Simulation summary

- CsBeBr3 (Immm): r²SCAN+rVV10 volume per atom 32 Å³ per atom
- HgWO4 (I41/amd, tetragonal): a calculation of effective masses (r²SCAN on HSE06's structure, without spin-orbit coupling) average hole effective mass 1.91 m0, electron density-of-states effective mass 1.50 m0, electron effective mass in the lightest direction 1.42 m0, effective electron mass mn* in the direction of largest mass 1.80 m0, splitting between the lowest and next conduction bands at the conduction band minimum 0.94 eV, hole density-of-states effective mass 1.85 m0